Calculated properties

| crystal | system | theory | remark | thermodynamic threshold energy at 0 K [eV] |
|---|---|---|---|---|
| gas-phase dissociative ionization e⁻ + InH2(OEt) → InH(OEt)⁺ + H + 2 e⁻ | - | r²SCAN-D4//ωB97X-D3(BJ) | not checked against measurements | 9.66 |
| gas-phase ion-pair formation e⁻ + ZnHMe → ZnMe⁺ + H⁻ + e⁻ | - | PBE0-D3(BJ)//ωB97X-D3(BJ) | not checked against measurements | 9.95 |
| gas-phase dissociative electron attachment e⁻ + CoCp2 → CoCp + Cp⁻ | - | B2GP-PLYP-D3(BJ)//ωB97X-D3(BJ) | not checked against measurements; a ground state's spin is unsure | 1.83 |
| process CH₃CF₃(g) + e⁻ → CH₃CF₂(g) + F⁺(g) + 2e⁻ | parent molecule: 1,1,1-trifluoroethane | r²SCAN-D4//ωB97X-D3(BJ) | - | 22.80 |
| I-loss channel forming PI₂⁻ in DEA to gaseous PI₃ | - | B2GP-PLYP-D3(BJ)//ωB97X-D3(BJ) | not checked against measurements | -0.13 |
| gas-phase dissociative ionization e⁻ + ZnEt(NCO) → Zn(NCO) + C2H5⁺ + 2 e⁻ | - | ωB97M-V//ωB97X-D3(BJ) | not checked against measurements | 11.08 |
| F-loss channel forming SnI⁻ in DEA to gaseous SnFI | - | B2GP-PLYP-D3(BJ)//ωB97X-D3(BJ) | not checked against measurements | 3.49 |
| gas-phase dissociative ionization e⁻ + SiH2(iBu) → SiH(iBu) + H⁺ + 2 e⁻ | - | ωB97M-V//ωB97X-D3(BJ) | not checked against measurements | 16.19 |
| gas-phase dissociative electron attachment e⁻ + Hf(MeCp)(NMe2)2 → Hf(MeCp)(NMe2)⁻ + NMe2 | - | PBE0-D3(BJ)//ωB97X-D3(BJ) | not checked against measurements | 3.57 |
| gas-phase dissociative ionization e⁻ + HNEt2 → CH3CHNHCH2CH3⁺ + H + 2 e⁻ | parent molecule: diethylamine | B2GP-PLYP-D3(BJ)//ωB97X-D3(BJ) | this method's mean absolute error is over its lab check's limit | 8.94 |
| gas-phase dissociative ionization e⁻ + ZnH(OSiMe3) → Zn(OSiMe3) + H⁺ + 2 e⁻ | - | r²SCAN-D4//ωB97X-D3(BJ) | not checked against measurements | 17.04 |
| the gas-phase dissociative ionization e⁻ + TiHCl3 → TiCl3 + H⁺ + 2 e⁻ | - | B2GP-PLYP-D3(BJ)//ωB97X-D3(BJ) | not checked against measurements | 15.73 |
| gas-phase ion-pair formation e⁻ + AlMe2(OSiMe3) → AlMe2⁺ + OSiMe3⁻ + e⁻ | - | ωB97M-V//ωB97X-D3(BJ) | not checked against measurements | 9.03 |
| gas-phase dissociative ionization e⁻ + V(O)Me2 → VMe2⁺ (rearranged) + O + 2 e⁻ | - | r²SCAN-D4//ωB97X-D3(BJ) | not checked against measurements | 13.56 |
| the gas-phase dissociative electron attachment e⁻ + Mo(CO)2(CNMe) → Mo(CO)2⁻ + CNMe | CNMe: methyl isocyanide | r²SCAN-D4//ωB97X-D3(BJ) | not checked against measurements | 1.30 |
| the gas-phase dissociative electron attachment e⁻ + Al(EtCp) → Al + EtCp⁻ | - | r²SCAN-D4//ωB97X-D3(BJ) | not checked against measurements | 2.23 |
| the gas-phase dissociative electron attachment e⁻ + BH2(tBu) → BH2⁻ + tBu | - | B2GP-PLYP-D3(BJ)//ωB97X-D3(BJ) | not checked against measurements; a ground state's spin is unsure | 3.83 |
| e + PH → P+ + H- + e (ion-pair production, gas phase) | - | CCSD(T)//ωB97X-D3(BJ) | not checked against measurements | 12.75 |
| the gas-phase dissociative electron attachment e⁻ + CFCl → CF⁻ + Cl | - | r²SCAN-D4//ωB97X-D3(BJ) | not checked against measurements | 2.80 |
| dissociative electron attachment to gas-phase Ni(CO)₃(OH₂) producing Ni(CO)₃⁻ and H₂O | - | r²SCAN-D4//ωB97X-D3(BJ) | not checked against measurements | -1.11 |
| process PO(OH)₂(g) + e⁻ → P(OH)₂(g) + O⁺(g) + 2e⁻ | - | B2GP-PLYP-D3(BJ)//ωB97X-D3(BJ) | not checked against measurements | 19.00 |
| electron-impact cracking of SnI₄ gas to SnI₃⁺ + I + 2e⁻ | - | B2GP-PLYP-D3(BJ)//ωB97X-D3(BJ) | not checked against measurements | 9.93 |
| dissociative ionization of gaseous GaCl(OH)₂ by electron impact to give GaCl(OH) + OH⁺ + 2 e⁻ | - | B2GP-PLYP-D3(BJ)//ωB97X-D3(BJ) | not checked against measurements | 17.23 |
| formation of the MoO₂⁺/S⁻ ion pair in electron collisions with free MoO₂S molecules | - | r²SCAN-D4//ωB97X-D3(BJ) | not checked against measurements | 10.90 |
| the gas-phase dissociative ionization e⁻ + Rh(C5Me5)(CO)2 → Rh(CO)2 + C5Me5⁺ + 2 e⁻ | - | PBE0-D3(BJ)//ωB97X-D3(BJ) | not checked against measurements | 10.29 |
| gas-phase DI process e⁻ + Ca(O₂CH)₂ → 2e⁻ + Ca(O₂CH)⁺ + O₂CH | - | ωB97M-V//ωB97X-D3(BJ) | not checked against measurements | 11.25 |
| the gas-phase dissociative ionization e⁻ + InHMe2 → InHMe + CH3⁺ + 2 e⁻ | - | r²SCAN-D4//ωB97X-D3(BJ) | not checked against measurements | 12.60 |
| CrF₄ + O⁻ channel of DEA to gaseous CrOF₄ | - | ωB97M-V//ωB97X-D3(BJ) | not checked against measurements; far from the other functionals; the double hybrid and the other functionals disagree | -0.40 |
| gas-phase dissociative electron attachment e⁻ + Mo(SiMe3)F5 → Mo(SiMe3)F4 + F⁻ | - | PBE0-D3(BJ)//ωB97X-D3(BJ) | not checked against measurements; the neutral has a lower form | 0.34 |
| gas-phase dissociative electron attachment e⁻ + BMe(NMe2)2 → BMe(NMe2)⁻ + NMe2 | - | B2GP-PLYP-D3(BJ)//ωB97X-D3(BJ) | not checked against measurements | 4.79 |
| the gas-phase dissociative ionization e⁻ + GeCl2(OH) → GeCl(OH)⁺ + Cl + 2 e⁻ | - | ωB97M-V//ωB97X-D3(BJ) | not checked against measurements | 11.77 |
| gas-phase dissociative ionization e⁻ + IrCp(CO)(py) → IrCp(py)⁺ (rearranged) + CO + 2 e⁻ | py: pyridine | ωB97M-V//ωB97X-D3(BJ) | not checked against measurements; far from the other functionals | 7.71 |